First-principles data

crystal	case	functional	remark	result
freestanding ZrO$_{2}$ membrane with (011) faces and 10 cation layers, derived from the polar oIII polymorph (Pca2_1)	polar axis: c, adsorbates: none, face labels: as-cut polarization	r²SCAN+rVV10	not checked against measurements; the film left that phase as it relaxed, and what it became depends on the search	average Bader charge per cation in cation layer 1 from the P+ surface 2.62 e; average Bader charge per cation in cation layer 2 from the P+ surface 2.64 e; average Bader charge per cation in cation layer 3 from the P+ surface 2.66 e; average Bader charge per cation in cation layer 4 from the P+ surface 2.67 e; average Bader charge per cation in cation layer 5 from the P+ surface 2.67 e; average Bader charge per cation in cation layer 6 from the P+ surface 2.67 e
a free-standing (101) film of 5 cation layers cut from tetragonal (P42/nmc) HfO2	indexed on a 3.6 × 3.6 × 5.2 Å cell, with 4 × (O replaced by NH) on each face per 45 Å² cell	r²SCAN+rVV10	not checked against measurements; it may have no barrier to the lower form; only metastable	average Bader charge per cation in cation layer 1 from each surface, both sides averaged 2.59 e; average Bader charge per cation in cation layer 2 from each surface, both sides averaged 2.68 e; average Bader charge per cation in cation layer 3 from each surface, both sides averaged 2.68 e